DFT results

- Si3Ge (P-4m2): LDA mixing enthalpy (reference states: Ge and Si, both in space group Fd-3m) 11.73 meV per atom
- zinc-blende SiGe (F-43m): WC (remark: doubtful: it includes the strain energy of another functional's geometry) mixing enthalpy (reference states: Ge and Si, both in space group Fd-3m) 17.84 meV per atom
- SiGe7 (P-43m): Tersoff (force field) mixing enthalpy (reference states: Ge and Si, both in space group Fd-3m) 3.595 meV per atom